Calculated properties

compound	space group	case	theory	remark	E<sub>vac</sub> − E<sub>F</sub> [eV]
GeIn<sub>2</sub>STe<sub>2</sub>(110) slab	I4mm, #107	slab thickness = 11.8 Å	LDA	-	4.41
tantalum aluminum oxide (Ta<sub>2</sub>AlO<sub>6</sub>)	P4<sub>2</sub>/mnm, #136	(100) slab, slab thickness = 7.0 Å	LDA	-	4.57
MgNbPt2	P4/mmm	(110) surface, 10.1 Å film	optB88-vdW	-	4.59
CrIr	Pmma	(100) surface, 12.5 Å film	PBEsol	-	5.04
Ba-Pt compound Ba<sub>2</sub>Pt<sub>3</sub>	-	(110)-oriented film, thickness ~7 Å, Pd replacing the outermost Pt atoms	rev-vdW-DF2	-	3.10
Hf<sub>2</sub>SSe<sub>3</sub>	-	Sb<sub>Se</sub> defect (site 1 of 3) in a sheet, 1 out of 18	HSE06	-	5.61
Sc3TaNb2C6	C2/m	(010) surface, 4.8 Å film	rev-vdW-DF2	-	4.10
Pd-Ag-Sn compound Pd<sub>3</sub>Ag<sub>2</sub>Sn	P2/m, #10	(001) slab, slab thickness = 13.9 Å	PBEsol	-	4.71
Ca-Zn-Al compound CaZn<sub>2</sub>Al<sub>2</sub>	I4/mmm, #139	(100) slab, slab thickness = 6.1 Å	HISS	-	3.81
lanthanum rhodium aluminum germanide (La<sub>3</sub>RhAl<sub>3</sub>Ge<sub>2</sub>)	P-62m, #189	(10-10) slab, slab thickness = 18.7 Å	r2SCAN+D3(BJ)-ATM+SOC	-	2.60
Mg-Ga compound MgGa	Cmcm, #63	(010) slab, slab thickness = 9.8 Å	TM	-	3.66
Sc-Zr-Zn compound Sc<sub>4</sub>ZrZn	P4/mmm, #123	(110) slab, slab thickness = 4.5 Å	HSE06	-	3.00
YPtPdIn	-	(110) film, about 12 Å thick	r2SCAN	-	3.63
Cu-Al compound Cu<sub>5</sub>Al<sub>4</sub>	I4/mmm, #139	(110) slab, slab thickness = 16.7 Å	PBEsol	-	4.52
RuRh2Pt	I4/mmm	(100) surface, 9.5 Å film	HSE06	-	5.31
nickel tin arsenide (Ni<sub>5</sub>SnAs<sub>2</sub>)	Immm, #71	(001) slab, slab thickness = 5.6 Å	r2SCAN	-	5.13
Zr-Ag-Al compound ZrAgAl	-	(100)-oriented film, thickness: approx. 11 Å	r2SCAN	-	3.77
Hf-Cu-Zn compound Hf<sub>2</sub>CuZn<sub>6</sub>	P-3m1, #164	(10-10) slab, slab thickness = 9.2 Å	r2SCAN	-	3.94
titanium indium nitride (Ti<sub>3</sub>InN)	C2/m, #12	(010) slab, slab thickness = 4.1 Å	HSE06	-	3.65
AuSn	Pnma	(110) surface, 9.9 Å film	r2SCAN	-	4.28
Sc-Pd-Ni compound Sc<sub>4</sub>PdNi<sub>3</sub>	R-3m, #166	(10-10) slab, slab thickness = 3.9 Å	LDA	-	2.50
LuAu3	Pmmn	(100) surface, 7.4 Å film	HISS+SOC	-	4.30
Sr-Pd-Ga compound SrPd<sub>2</sub>Ga	P6<sub>3</sub>/mmc, #194	(10-10) slab, slab thickness = 3.8 Å	SOGGA	-	2.93
niobium sulfide (Nb<sub>2</sub>S)	P4/nmm, #129	(100) slab, slab thickness = 6.7 Å	PBEsol	-	4.18
La3Pt2Cu4	C2/m	(110) surface, 7.9 Å film	r2SCAN	-	3.15
CNTa<sub>2</sub>(110) slab	Cmc2<sub>1</sub>, #36	slab thickness = 8.2 Å	PBEsol	-	3.08
hafnium palladium phosphide (HfPd<sub>2</sub>P<sub>2</sub>)	P-3m1, #164	(11-20) slab, slab thickness = 7.8 Å	optB88-vdW	-	4.99
Heusler AlPd<sub>2</sub>Ti(110) slab	-	slab thickness = 15.3 Å	PBEsol	-	4.36
CaPtSi	P213	(001) surface, 12.6 Å film	PBEsol	-	3.84
TaWS3Se	Pm	sheet, 1 layer	HSE12+SOC	doubtful	5.70
Ni-In-Bi compound NiIn<sub>6</sub>Bi<sub>2</sub>	P-62m, #189	(10-10) slab, slab thickness = 6.9 Å	PBEsol	-	4.19
hafnium titanium nitride (HfTiN<sub>2</sub>)	R-3m, #166	(11-20) slab, slab thickness = 4.6 Å	r2SCAN+SOC	-	3.31